DFT results

According to hybrid DFT (HSE06), NbTaW2Si2 (space group Fmm2, No. 42) has an energy of formation of -0.40 eV/atom.
At the hybrid DFT (HSE06) level, YSc2GaO (space group P4/mmm, No. 123) (remark: doubtful: it includes the strain energy of another functional's geometry) shows an energy of formation of -1.51 eV/atom.
At the DFT (PBEsol) level, ScInW2O8 (space group P-3m1, No. 164) shows an energy of formation of -2.31 eV/atom.
At the r²SCAN+D3(BJ) level, ZrTeSe2S2 (space group P-1, No. 2) shows an energy of formation of -0.85 eV/atom.
At the optB88-vdW level, La2RuC (space group Immm) shows an energy of formation of -0.21 eV/atom.
At the DFT (r2SCAN) level, Sc2InYN4 (space group P2/m, No. 10) shows an energy of formation of -1.56 eV/atom.
According to PET-MAD-S 1.6 (machine-learned potential), SrCa3Cu2 (space group P4mm) has an energy of formation of 0.01 eV/atom.
According to DFT (PBEsol), HfZrB4 (space group Pmmm) (1 + 1 superlattice) has an energy of formation of -1.08 eV/atom.